Formula  Space group  System  Method  Remark  Result
LuMgTi4Co6  I4/mmm  -  DFT-PBEsol  -  density of states within about 0.4 eV of the Fermi energy 0.834 states/eV per atom; DOS spin polarization near EF 1.04 %; VRH shear modulus G 55.28 GPa; Hill Young's modulus EH 147.7 GPa; single-crystal elastic constant C11 232.3 GPa; single-crystal elastic constant C12 94.46 GPa
HfAl2  P6/mmm  -  PET-OMat-S (machine-learned potential)  -  single-crystal elastic constant C44 76.21 GPa; Voigt-Reuss-Hill Poisson ratio ν_VRH 0.265; longitudinal acoustic velocity (polycrystalline average) 5.130 km/s; transverse wave speed cT in a polycrystalline solid 2.901 km/s; Debye temperature derived from elastic moduli 368.7 K
AgCuY2C  P4/mmm  -  MACE-MPA-0 (machine-learned potential)  -  single-crystal elastic constant C44 26.23 GPa; Voigt-Reuss-Hill Poisson ratio ν_VRH 0.293; longitudinal acoustic velocity (polycrystalline average) 4.458 km/s; transverse wave speed cT in a polycrystalline solid 2.411 km/s; Debye temperature derived from elastic moduli 298.9 K
Co2CaSiGe  I4mm  -  DFT (r2SCAN)  -  E_f -0.49 eV/atom
CrBa2SbO6  Fm-3m  +0.75% biaxial strain in the (111) plane  hybrid DFT (HSE06)  -  magnetization M 0.30 μ_B/atom
Sn3CdTeSSe2  Amm2  on the lattice of CdZn3TeSSe2  MGGAC  -  density of states within about 0.2 eV of the Fermi energy 0.353 states/eV per atom
Sc2TeS  R3m  -  DFT-PBEsol  -  volume per atom 20.3 Å^3/atom
Ti7ZrC2N2  Imm2  -  DFT-PBEsol  -  density of states within about 0.4 eV of the Fermi energy 0.604 states/eV per atom; VRH shear modulus G 118.8 GPa; Hill Young's modulus EH 298.0 GPa; max. Γ phonon freq. (computed cell) 685.8 cm⁻¹; energy of mixing ΔE_mix (reference states: Zr4CN and Ti4CN, both in space group Cmmm) 23.25 meV/atom; Voigt-Reuss-Hill Poisson ratio ν_VRH 0.254
AlSiCN  P3m1  -  PET-MAD-S 1.6 (machine-learned potential)  -  volume per atom 10.4 Å^3/atom
Al2Ga3P4Sb  R3m  -  SOGGA  -  volume per atom 21.6 Å^3/atom
Sn2AgNi2Pd  Cmmm  +2.4% biaxial strain in the (100) plane, other dimensions held  HSE12s  -  theoretical band gap 0.00 eV
NaCd2GaS4  I-42m  -  DFT (r2SCAN)  -  direction-averaged optical dielectric constant 4.829; n∞ (orientational average) 2.197; extraordinary minus ordinary refractive index -0.012
BiZr2Sb  R3m  -2.25% uniaxial strain along [0001]  HISS  -  density of states within about 0.2 eV of the Fermi energy 0.170 states/eV per atom; Fermi velocity averaged over the Fermi surface 3.245 10⁵ m/s
B5N3PAs  Imm2  +1.5% shear strain between [001] and [100]  GFN1-xTB (tight binding)  -  strain energy per atom 1.359 meV/atom; tangential stress 3.463 GPa
Ba4AgZn  P4/mmm  -  PET-OMat-S (machine-learned potential)  -  volume per atom 44.2 Å^3/atom
LaYTl2S4  P2/m  +1.6% biaxial strain in the (001) plane  DFT (r2SCAN)  without LO-TO splitting  top zone-centre optical mode 261 cm⁻¹